First-principles data

DFT (r2SCAN) run on nickel monoaluminide (Pm-3m), Ru diffusion via vacancies, starting from Ru_Al + V_Al, lowest-energy pair with Ru moved to the Ni site finished: Bader charge on Ru at the saddle point = -0.70 e, magnetic moment of Ru at the transition state = 0.54 μ_B, transition-state relaxation volume = 0.9 Å^3, closest Ru-Ni contact in the saddle-point configuration = 2.50 Å, closest Ru-Al contact in the saddle-point configuration = 2.65 Å
r2SCAN on r2SCAN+rVV10 geometries run on bare Mo(110), Ru atom (bonded to 6 C, and to 4 Mo of the surface) of intact adsorbed RuCp2, coverage 0.89 per nm² (remark: partly dissociated, with a bond stretched by over 18%) finished: initial-state Bader charge of Ru (no core hole) = -0.07 e, Bader charge on Ru in the core-hole state, including the charge of the hole = -0.29 e, adsorbate Bader electron gain in the core-hole state (overstates charge transfer) = 1.08
DFT (r2SCAN) run on rhodium monosilicide (Pnma), Ru_{Si} center finished: Bader charge on Ru = -0.18 e, Ru magnetic moment = 0.52 μ_B, trace of the relaxation volume tensor = 4.3 Å^3, closest Ru-Si contact = 2.42 Å, closest Ru-Rh contact = 2.53 Å
DFT (r2SCAN) run on trimolybdenum silicide (Pm-3n), Ru_{i} diffusion finished: QTAIM charge of Ru in the ground-state configuration = -1.64 e, magnetic moment of Ru in the lowest-energy state = 0 μ_B, defect relaxation volume in the ground state = 22.4 Å^3, shortest Ru-Si distance in the lowest-energy state = 2.11 Å, shortest Ru-Mo distance in the lowest-energy state = 2.44 Å
DFT (r2SCAN) run on tantalum diboride (P6/mmm), Ru diffusion via vacancies, substitutional on the Ta site, paired with V_Ta finished: QTAIM charge of Ru in the ground-state configuration = 0.00 e, magnetic moment of Ru in the lowest-energy state = 0 μ_B, defect relaxation volume in the ground state = -2.7 Å^3, shortest Ru-B distance in the lowest-energy state = 2.15 Å
DFT (r2SCAN) run on tantalum(III) nitride (P-6m2), cleavage fracture on a (10-10) plane decorated with Ru_Ta substitutional defects, WC-type structure, 2.95 Ru per nm² or 1 per 4 primitive cells of the plane, neutral cell, cut between atomic planes 1.70 Å apart, with N outermost on one side and Ta on the other, with Ru in the crystal before cleaving (remark: r2SCAN probably overstates the clean faces' magnetism) finished: Bader charge on Ru = 0.35 e, closest Ru-N contact = 2.156 Å, expansion perpendicular to the sheet = 0.00 Å
DFT (r2SCAN) run on Ru atom inserted into amorphous CaMgSi2O6, charge state +3, averaged over the lowest-energy site in each cell (remark: a learned potential made the glass) finished: Bader charge of Ru = 1.55 e, net spin magnetization = 2 μ_B
DFT (r2SCAN) run on Ru atom inserted into amorphous GeO2, charge state -1, averaged over the lowest-energy site in each cell (remark: a learned potential made the glass) finished: Bader charge of Ru = 0.69 e, net spin magnetization = 1 μ_B